crystal, symmetry, theory, V/N [A^3/atom]
SrRbSb, "P4/nmm, tetragonal", DFT (PBEsol), 44.4
Al6NiTa, "C2, monoclinic", hybrid DFT (HSE06), 15.0